Computed values

According to HSEsol, YCr$_{2}$AlO$_{6}$ (space group R3, rhombohedral) (R3 order with 62% unlike pairs) (remark: not the ground state) has a largest spin moment on one atom of 2.615 μB.
At the HSE06+BSE level, ferroelectric lithium metaniobate (space group R3c, rhombohedral) shows a binding energy of the lowest direct exciton of 0.703 eV, an energy of the lowest bright exciton of 4.624 eV and a refractive index at 589 nm with excitons of 2.361. Experimentally, it has a refractive index of 2.21 (at 1550 nm).
According to PBEsol, MnCo4Ga3 (space group Pmmm) (+0.8% biaxial strain in the (100) plane) has a volume of 11.6 Å³ per atom.
According to PBEsol, InGaB2As4 (space group Cm) has an energy of formation of 0.05 eV per atom.
At the r2SCANh level, phenanthrene (C$_{14}$H$_{10}$) (at 1 GPa) shows a computed band gap of 3.43 eV.
At the MACE-MPA-0 (machine-learned potential) level, FePdS2 (space group P-6m2) shows a lowest optical phonon at the zone centre (negative if imaginary) of 79.88 cm⁻¹.
At the PBEsol level, Fe$_{4}$Ir (space group I4/m, tetragonal) (+2.4% biaxial strain in the (100) plane) shows a net moment of 2.11 μB per atom.
According to PET-OMat-S (machine-learned potential), Lu$_{2}$S$_{2}$Te (space group P$\bar{3}$m1, trigonal) has an elastic constant C44 of 36.57 GPa, a Poisson's ratio (Hill average) of 0.352, a longitudinal speed of sound in a polycrystal of 3.673 km/s, a transverse speed of sound in a polycrystal of 1.755 km/s and an elastic Debye temperature of 200.2 K.
According to GLLB-SC, C$_{4}$Cl$_{4}$S$_{3}$ (space group P$\bar{1}$, triclinic) (at 4.5 GPa) has a computed band gap of 2.72 eV.
According to r2SCAN, In$_{2}$Ge$_{2}$O$_{5}$ (space group P$\bar{3}$m1, trigonal) (remark: doubtful: it includes the strain energy of another functional's geometry) has an energy of formation of -1.14 eV per atom.
At the PET-OMat-S (machine-learned potential) level, SrIrNi (space group Imma) (-0.8% uniaxial strain along [100]) shows a volume of 18.2 Å³ per atom.
At the HSE06+BSE level, SrZrTi$_{2}$O$_{7}$ (space group C2, monoclinic) shows a binding energy of the lowest direct exciton of 1.077 eV, an energy of the lowest bright exciton of 4.741 eV and a refractive index at 589 nm with excitons of 2.124.
At the PBEsol level, Rb$_{3}$NaAg$_{2}$Bi$_{2}$ (space group Pm, monoclinic) shows a mean electron mass of 0.16 electron masses.
At the EAM (force field) level, FePtPdNi (space group I$\bar{4}$m2, tetragonal) shows a shear modulus (Hill average) of 50.11 GPa, a Young's modulus (Hill average) of 138.5 GPa, an elastic constant C11 of 258.8 GPa, an elastic constant C12 of 164.6 GPa, an elastic constant C13 of 185.0 GPa and an elastic constant C33 of 196.6 GPa.
According to B1WC, Na2Se5 (space group C2/m) has a computed band gap of 1.10 eV.
At the PBEsol+DMFT level, Mo2STe3 (space group P3m1) (+1% biaxial strain in the (0001) plane) shows a largest lasting moment of a d shell in the paramagnet of 0.093 μB, a largest instantaneous moment of a d shell of 1.793 μB and a mass enhancement of the quasiparticles of 1.133.